{"formula": "Gd3CI3", "sg": "P21/m, no. 11", "xc": "r2SCAN+rVV10 shifted to the HSE06 gap", "computed offset of the absorption onset above the band gap [eV]": 0.02, "threshold energy for direct absorption of 10 per micrometer [eV]": 0.27, "direct optical absorption coefficient α at λ = 589 nm [per μm]": 13, "theoretical maximum power conversion efficiency of a 0.5 μm thick solar cell from direct absorption [%]": 2.7}